Computed values

r2SCAN meta-GGA gives (110) cleavage through a layer of substitutional Al on Ru sites in AlRu (Pm-3m) (1.99 Al per nm² or 1 per 4 primitive cells of the plane, neutral cell, cut between atomic planes 2.11 Å apart, with Ru and Al outermost on both sides) (remark: not checked against measurements; r2SCAN probably overstates the clean faces' magnetism) a change in the rigid work of separation per Al atom (from the pure crystal's) of -0.79 eV, a peak traction (in rigid separation) of 33.4 GPa and a relative change in the peak traction (from the pure crystal's) of -5.6 %.